{"compound": "orthorhombic cesium samarium manganese selenide CsSmMnSe3", "space_group": "Cmcm, No. 63", "system": "at 600 K", "method": "r2SCAN+rVV10", "median phonon mean free path for heat conduction [nm]": 4.9, "median v_g (heat carriers) [km/s]": 1.4, "median τ of heat-carrying phonons [ps]": 3.9}